Computed values

Q: What does r2SCAN give for O_i close to the Si(110)–SiO2 boundary (interface 1, 1.7 Å on the Si side, 2 Si coordination for charge 0, 2 Si coordination for charge -2, E_F = E_V of Si, μ referenced to O2 molecules) (remark: one site in one model; the defect moves or rebonds away from this site; not checked against measurements)?
A: The formation energy (charge 0) is -3.40 eV.

Q: What does r2SCAN+rVV10//rev-vdW-DF2 give for H atom adsorbed on Ir(211) at an O precoverage of 5.5 nm⁻² (simulation cell of 1.09 nm² in the surface plane) (remark: the same calculation in rev-vdW-DF2 missed its lab check on clean surfaces)?
A: The formation energy (against H2(g)) is -0.55 eV and the change in adsorption energy from the clean surface (positive if weaker) is 0.36 eV.

Task: estimate the r2SCAN+rVV10//rev-vdW-DF2 result for atomic Ni adsorbed on Ni-terminated δ-Ni2Si(100) (axes b < a < c) precovered with 5.7 CO per nm² (simulation cell of 1.05 nm² in the surface plane) (remark: the same calculation in rev-vdW-DF2 missed its lab check on clean surfaces).
Answer: formation energy (against Ni(s)) 0.10 eV and change in adsorption energy from the clean surface (positive if weaker) -0.10 eV

Task: estimate the HSE06 (relaxed in HSE06) result for interstitial O in amorphous In-Ga-Zn oxide (In:Ga:Zn = 3:2:1) (mean over sites, Fermi level at the conduction band minimum, against ½O2) (remark: a learned potential made the glass; not checked against measurements, and a related check on crystals missed).
Answer: formation energy (charge -2) -0.89 eV

Q: What does r2SCAN give for interstitial H near the interface of amorphous La2O3 on amorphous HfO2 (1.2 Å into the amorphous La2O3 from interface 1, bonded to 1 O at charge +1, bonded to 3 La at charge -1, Fermi level at the VBM of amorphous La2O3, against H2 molecules) (remark: one site in one model; includes a wider rearrangement of the stack; not checked against measurements)?
A: The formation energy (charge +1) is -2.37 eV.

Task: estimate the RPBE//rev-vdW-DF2 result for adsorbed OH on the Si-terminated (110) surface of Mo3Si at a preadsorbed Si coverage of 14.8 atoms nm⁻² (simulation cell of 1.35 nm² in the surface plane) (remark: the same calculation in rev-vdW-DF2 missed its lab check on clean surfaces; the layer has a lower arrangement that the search missed).
Answer: formation energy (against H2O(g) and H2(g)) -0.79 eV and change in adsorption energy from the clean surface (positive if weaker) -0.26 eV

Q: What does optB88-vdW//rev-vdW-DF2 give for HCO adsorbed on Al/Cu-terminated θ-CuAl2(101) (remark: the same calculation in rev-vdW-DF2 missed its lab check; the surface itself rearranges)?
A: The formation energy (against CH4(g), H2O(g) and H2(g)) is 1.36 eV.

Q: What does RPBE//rev-vdW-DF2 give for Hf(cyclo[C(CH2)CHCHCHCH]) adsorbed on Hf/N-terminated HfN(100) (remark: the same calculation in rev-vdW-DF2 missed its lab check)?
A: The formation energy (against Hf(s), CH4(g) and H2(g)) is 7.27 eV.

Task: estimate the r2SCAN result for interstitial In atom in the vicinity of the a-HfO2/a-InGaZn4O7 interface (0.4 Å into the amorphous HfO2 from interface 1, bonded to 4 O at charge +3, bonded to 3 O at charge +1, Fermi level at the VBM of amorphous InGaZn4O7, against tetragonal In) (remark: one site in one model; includes a wider rearrangement of the stack; not converged with the cell's size; its depth differs with its charge; not checked against measurements).
Answer: formation energy (charge +3) -4.51 eV

Task: estimate the rev-vdW-DF2 result for SiH2I adsorbed on Ru/Si-terminated CsCl-type RuSi(110) precovered with 2.1 tmm per nm² (0.97 nm² cell, tmm: trimethylenemethane) (remark: this method missed its lab check on clean surfaces).
Answer: formation energy (against SiH4(g), HI(g) and H2(g)) -2.48 eV and change in adsorption energy from the clean surface (positive if weaker) -0.17 eV

Q: What does rev-vdW-DF2 give for NHN adsorbed on Rh(100) (remark: this method missed its lab check)?
A: The formation energy (against NH3(g) and H2(g)) is 0.75 eV.

Task: estimate the rev-vdW-DF2 result for NH2NH on CH2CHCHCH2/Mo(110) at a precoverage of 1.8 CH2CHCHCH2/nm² (simulation cell of 1.12 nm² in the surface plane) (remark: this method missed its lab check on clean surfaces; the layer has a lower arrangement that the search missed).
Answer: formation energy (against NH3(g) and H2(g)) -0.04 eV and change in adsorption energy from the clean surface (positive if weaker) 0.34 eV

Q: What does optB88-vdW//rev-vdW-DF2 give for adsorbed SiH2I on a NiSi(111) surface terminated by nickel and silicon and already carrying 1.9 acetylacetonate ligands per square nanometer (1.54 nm² cell, acac: acetylacetonate) (remark: the same calculation in rev-vdW-DF2 missed its lab check on clean surfaces)?
A: The formation energy (against SiH4(g), HI(g) and H2(g)) is -1.63 eV.

Q: What does HISS give for a near-interface O interstitial at HfO2 on GaN(0001) (1.0 Å into the amorphous HfO2 from interface 1, the Ga face, (0001), of GaN against HfO2, bonded to 2 Ga + 1 N at charge +2, bonded to 1 Ga + 2 Hf at charge -2, Fermi level at the VBM of GaN, against O2 molecules) (remark: one site in one model; its depth differs with its charge; not checked against measurements)?
A: The formation energy (charge +2) is -1.28 eV and the formation energy (charge +1) is -0.36 eV.

Task: estimate the HISS result for a Ge vacancy near the SiO2/Si0.5Ge0.5(001) interface (Si0.5Ge0.5 strained to Si) (2.1 Å from interface 1 into the Si0.5Ge0.5, site bonded to 2 Ge plus 2 Si, E_F at Si0.5Ge0.5 valence-band top, chemical potential from Ge) (remark: one site in one model; the defect moves or rebonds away from this site; its rebonding leaves an atom further out short of a bond; not checked against measurements).
Answer: formation energy (charge -2) 3.49 eV

Q: What does r2SCAN give for interstitially incorporated C close to where the SiO2 film meets the 4H-SiC(11-20) substrate (0.7 Å into the 4H-SiC from interface 2, bonded to 1 C + 3 Si at charge +2, bonded to 1 C + 3 Si at charge -2, Fermi level at the VBM of 4H-SiC, against graphite) (remark: one site in one model; includes a wider rearrangement of the stack; the defect moves or rebonds away from this site; not converged with the cell's size; not checked against measurements)?
A: The formation energy (charge -1) is 3.77 eV and the formation energy (charge -2) is 5.45 eV.

Task: estimate the HSE06 result for hydrogen interstitial near the interface between orthorhombic Hf0.5Zr0.5O2(100) and amorphous Al2O3 (0.2 Å into the orthorhombic Hf0.5Zr0.5O2 from interface 2, bonded to 1 O at charge +1, bonded to 1 Al at charge -1, Fermi level at the VBM of orthorhombic Hf0.5Zr0.5O2, against H2 molecules) (remark: one site in one model; not checked against measurements).
Answer: formation energy (charge +1) -2.94 eV

Task: estimate the HSE06 result for a near-interface H interstitial at Al2O3 on In0.5Ga0.5As(110) (0.3 Å into the amorphous Al2O3 from interface 2, the lower (110) face of In0.5Ga0.5As against Al2O3, bonded to 1 As at charge +1, bonded to 1 As at charge -1, Fermi level at the VBM of In0.5Ga0.5As, against H2 molecules) (remark: one site in one model; not checked against measurements).
Answer: formation energy (charge +1) -0.45 eV and formation energy (charge 0) 0.19 eV

Q: What does r2SCAN+rVV10//rev-vdW-DF2 give for atomic B adsorbed on Ru(0001) precovered with 23.9 B per nm² (1.59 nm² cell) (remark: the same calculation in rev-vdW-DF2 missed its lab check on clean surfaces; the search may have missed a lower arrangement of the layer)?
A: The formation energy (against BH3(g) and H2(g)) is -1.44 eV.

Task: estimate the r2SCAN result for Si on Hf's site near the interface of HfO2 on Si(001) (6.2 Å into the amorphous HfO2 from interface 2, the lower (001) face of Si against HfO2, at a site bonded to 6 O, Fermi level at the VBM of Si, against Si and hcp Hf) (remark: one site in one model; includes a wider rearrangement of the stack; not converged with the cell's size; not checked against measurements).
Answer: formation energy (charge 0) 2.77 eV

Task: estimate the r2SCAN result for Ga_Si near the SiO2/GaN polar-face interfaces (5.7 Å into the amorphous SiO2 from interface 2, the N face, (000-1), of GaN against SiO2, at a site bonded to 4 O, Fermi level at the VBM of GaN, against α-Ga and Si) (remark: one site in one model; not checked against measurements).
Answer: formation energy (charge 0) 5.62 eV and formation energy (charge -1) 5.81 eV

Q: What does HSE06 (relaxed in HSE06) give for molecular N2 at an interstitial site in a-Ga-Zn-O (Ga:Zn atomic ratio 5:1) (site-averaged next to voids, Fermi level at E_c, reference state: gaseous N2) (remark: a learned potential made the glass; not checked against measurements; without dispersion)?
A: The formation energy (charge 0) is 1.38 eV.

Q: What does RPBE//rev-vdW-DF2 give for CH3CH2O on Pt(111) (remark: the same calculation in rev-vdW-DF2 missed its lab check)?
A: The formation energy (against CH4(g), H2O(g) and H2(g)) is 3.15 eV.

Q: What does HSE06 give for a vacant Si site near the boundary between Si2N2O and a Si(001) substrate (0.9 Å into the Si from interface 2, at a site bonded to 1 N + 1 O + 2 Si, Fermi level at the VBM of Si, against Si) (remark: one site in one model; a broken-symmetry spin state; not checked against measurements)?
A: The formation energy (charge 0) is 2.69 eV.